Simulation summary

r2SCAN gives a rhodium-for-tellurium substitution in α-TeO2 a dNN(Rh–O) at q = +4 of 1.77 Å, an off-center displacement of Rh (charge state +4) of 0.87 Å, a dNN(Rh–O) at q = +3 of 1.76 Å, an off-center displacement of Rh (charge state +3) of 0.83 Å, a dNN(Rh–O) at q = +1 of 1.78 Å and an off-center displacement of Rh (charge state +1) of 0.34 Å.